Calculated properties

According to PBEsol, PtCo₂PdNi₄ (space group Pmmm) (uniaxially strained by -1% along [100]) has a longest Ni bond length in the first coordination shell of 2.560 Å and a mean transverse strain ε_trans of 0.388 %.
At the PBEsol level, Co₇Ni₅ (space group Pmm2) (uniaxially strained by +1% along [001]) shows a longest Ni bond length in the first coordination shell of 2.479 Å and a mean transverse strain ε_trans of -0.371 %.